Computed values

## reactant complex of the gas-phase abstraction TaH3Cp2 + NH2 → TaH2Cp2 + NH3, S = 1/2
ωB97X-D3(BJ) results
molar entropy at 298 K and 1 bar referenced to the isolated reactants: -114.0 J/(mol K)
overall charge on the first reactant's atoms by Hirshfeld (stockholder) partitioning: 0.01 e
sum of atomic spin populations over the first reactant: 0.02

## gaseous As(NH2)(NHtBu)2, name: aminobis(tert-butylamino)arsine
ωB97M-V without VV10//ωB97X-D3(BJ) results
electric dipole moment: 0.92 D

## hydroxylated α-Al2O3(0001) (15.3 bridging OH/nm²), C atom (in C2CoO2; bonded to O and Co; one of 2 alike) of the adsorbed product of the step O-H* + CoCp(CO)2 → O-Co(CO)2* + CpH, adsorbed at a surface density of 0.73 × 10¹⁴ per cm²
HSE06 ΔSCF on r²SCAN+rVV10 geometries results
remark: its lab check passed, but had no case like this; the product may have lower forms; less sure, as electrons probably drifted into a level that the hole pulls down
E_B(C 1s) (adsorbate-free surface E_vac = 0, calibrated to one experimental line): 292.01 eV

## a-InGaO (In:Ga = 1:2), In atom (bonded to 6 O; 3.79 Å from the defect) at an O vacancy holding two H (charge +2; as one H on metal and a hydroxyl; the missing O was bonded to 3 Ga; nearest metals Ga at 2.0 Å, Ga at 2.1 Å, Ga at 2.3 Å, Ga at 2.8 Å and Ga at 3.1 Å)
r2SCAN results
remark: such values missed their lab check, which had only other elements; a learned potential made the glass
nuclear quadrupole interaction constant C_Q(¹¹⁵In): -249 MHz
quadrupolar asymmetry: 0.60

## one Ti atom on free-standing monolayer 1H-MoS2 with one S vacancy in the top face, under 2% biaxial tensile strain
r²SCAN+rVV10 results
remark: not checked against measurements; assumes that the spin changes freely
E_a for penetration of the sheet from above, from the landing site: 3.72 eV
crossing barrier from the lower face to the upper face, with the landed adatom as initial state: 1.93 eV

## a-GaZnO (Ga:Zn = 1:5), O atom (neighbours Ga at 1.79 Å (which has 4 O), Zn at 1.92 Å (3 O), Zn at 1.93 Å (4 O); 2.71 Å from the defect) at an O vacancy (charge 0; the missing O was bonded to 1 Ga and 2 Zn; nearest metals Ga at 1.6 Å, Zn at 1.6 Å, Zn at 1.7 Å, Zn at 3.2 Å and Ga at 3.3 Å), broadening of 1 eV, energy axis shifted so the ZnO peak matches experiment
r²SCAN with a full core hole results
remark: such values missed their lab check; a learned potential made the glass
leading-edge position of the O K-edge XAS at σ_abs = 0.25 Mb: 531.94 eV
centroid energy of the O K-edge absorption spectrum between 528 and 548 eV: 538.60 eV
O K-edge absorption peak energy (single peak): 536.5 eV

## OH-terminated α-cristobalite SiO2(101) with 4.9 OH nm⁻² as single silanols, reaction O-Ti(OMe)3* + H2O → O-Ti(OH)(OMe)2* + MeOH (co-reactant's ligand exchange; following O-H* + Ti(OMe)4 → O-Ti(OMe)3* + MeOH; the grafted Ti is bonded to one O and one OH of the surface), in-plane supercell area of 1.63 nm²
r²SCAN+rVV10 results
highest occupied orbital energy E_HOMO of the unreacted slab (vacuum level at zero): -6.81 eV
lowest unoccupied orbital energy of the unreacted slab on the vacuum scale: -2.48 eV
out-of-plane dipole moment change per cell from the starting surface to the transition state (outward positive): 0.26 e Å

## pristine Mo(110) slab, band of the antisymmetric C-H stretch of CH3 bonded to Al (2 modes per cell) at the reacting site after the step AlMe3 → AlMe2* + Me*, in-plane cell area of 1.1 nm²
PBEsol results
remark: the product may have lower forms
avg. bond length (stretching bonds): 1.104 angstrom

## hydroxylated monoclinic HfO2(001) surface (7.6 bridging OH/nm²), surface Hf atom (bonded to 6 O; 1.5 Å below the adsorbate-free surface's top heavy atom) beside the adsorbed product of the step O-H* + (O)2HfCl2* → (O)3HfCl* + HCl (earlier: HfCl4 binds at O-H and loses Cl as HCl, then the grafted group loses Cl as HCl to another O-H), adsorbed at a surface density of 0.95 × 10¹⁴ per cm²
PBEsol ΔSCF on r²SCAN+rVV10 geometries results
remark: its lab check passed, but had no case like this; its calibration, in a metal, may not carry over; the product may have lower forms; less sure for a transition metal in a compound
E_B(Hf 4f7/2) (adsorbate-free surface E_vac = 0, calibrated to one experimental line): 20.79 eV

## cobalt diffusion along the (10-11)[1-210] symmetric tilt grain boundary in hexagonal close-packed ruthenium
PBEsol results
remark: the same calculation in r2SCAN missed its lab check
energy of substitutional Co above the most favourable Co configuration there: 0.00 eV
E(Co_Ru + V_Ru pair) − E(most stable Co state there): 2.18 eV
relative energy of the Co interstitial or interstitialcy, referenced to the most stable Co state there: 4.35 eV

## entrance complex for the TiCl3 + GeH3Cl abstraction channel of the gas-phase TiCl4 + GeH3 reaction, S = 1/2
ωB97X-D3(BJ) results
molar entropy at 298 K and 1 bar referenced to the isolated reactants: -97.0 J/(mol K)
overall charge on the first reactant's atoms by Hirshfeld (stockholder) partitioning: 0.01 e
sum of atomic spin populations over the first reactant: 0.02

## the reaction CH2CHO* → CH2CO* + H* on Pt(111)
r²SCAN+rVV10//rev-vdW-DF2 results
remark: not checked against measurements
ΔE_r (each adsorbed species calculated separately): -0.74 eV

## As_Al near the Al2O3/cation-terminated In0.5Ga0.5As(001) interface, 5.8 Å into the amorphous Al2O3 from interface 1, the upper cation-terminated (001) face of In0.5Ga0.5As against Al2O3, at a site bonded to 5 O
TASK results
remark: one site in one model; one charge is only metastable; the same calculation in HSE06 missed its lab check
ε(+2/+1) − E_VBM, In0.5Ga0.5As: 1.07 eV

## α-germanium, substitutional iron, at the measured lattice, charge -2, spin 2, about D2d symmetry, nucleus: Ge with 4 Ge at 2.44 to 2.45 Å, 7.99 Å from the atom with the most spin, mean of 4 alike
r²SCAN on HSE06 geometries results
remark: the isotropic part lacks core polarization
isotropic ⁷³Ge hyperfine constant: -1.01 MHz
uniaxial part (A∥ − A_iso)/2 of the Ge-73 hyperfine tensor: -0.05 MHz

## bare GaAs(110) surface, Si atom (in H2ISi; bonded to 2 H and I, and to As of the surface) of reacted SiH2I2 (split into H2ISi (on As) and I (on Ga)), adsorbed at a surface density of 0.74 × 10¹⁴ per cm²
HSE06 ΔSCF on r²SCAN+rVV10 geometries results
remark: its lab check passed, but had no case like this; other products may be lower
E_B(Si 2p3/2) (adsorbate-free surface E_vac = 0, calibrated to one experimental line): 106.22 eV

## copper (Fm-3m), Pt randomly substituted for Cu, N_defects/N_sites = 12.0/100
PBEsol results
calculated density: 11.2 g/cm^3
volume change relative to the perfect crystal with the same number of lattice sites (uncertainty at least 0.5 percentage points): 4.9 %